Calculated properties

| crystal | space group | functional | energy separation to the next conduction band at the CBM [eV] | smallest energy separation to the next band among states near the valence band maximum [eV] | effective hole mass mh* along the direction of smallest mass [mₑ] | effective hole mass mh* along the direction of largest mass [mₑ] | absolute VBM offset between spin channels [eV] | energy separation between the highest and second-highest valence bands at the VBM k-point [eV] | measured |
|---|---|---|---|---|---|---|---|---|---|
| Ca2BeN2 | P21/c | r²SCAN | 0.23 | 0.12 | 0.99 | 1.80 | 0.00 | 0.18 | - |
| CdGe2I6 | P-31m | r²SCAN+rVV10 | 1.19 | 0.15 | 0.83 | 1.81 | 0.00 | 0.16 | - |
| YMoN3 | C2/c | r²SCAN | 0.24 | 0.13 | 0.54 | 2.70 | 0.00 | 0.26 | - |
| Hg3BeSe4 | I-42m | r²SCAN+rVV10 | 2.23 | 0.00 | 0.55 | 0.59 | 0.00 | 0.00 | - |
| zincblende GaAs | - | r²SCAN+rVV10 | 3.00 | 0.00 | 0.35 | 0.35 | 0.00 | 0.00 | hole mass = 0.51 m_e (300 K) |
| Sn2Sb2Se5 | P-3m1 | r²SCAN+rVV10 | 0.85 | 0.36 | 0.18 | 0.34 | 0.00 | 1.48 | - |
| InNbO4 | P2/c | r²SCAN | 0.47 | 0.01 | 2.15 | 3.12 | 0.00 | 0.25 | - |
| thortveitite-type Sc2Ge2O7 | C2/m | r²SCAN | 0.53 | 0.05 | 4.13 | 9.96 | 0.00 | 0.28 | - |
| KTlGeSe3 | C2/m | r²SCAN+rVV10 | 1.09 | 0.08 | 0.63 | 3.88 | 0.00 | 0.35 | - |
| BaCdGeSe4 | Ama2 | r²SCAN+rVV10 | 0.93 | 0.03 | 0.63 | 1.26 | 0.00 | 0.13 | - |
| Hf(SO4)2 | Pnma | r²SCAN+rVV10 | 0.04 | 0.00 | 3.63 | 17.27 | 0.00 | 0.06 | - |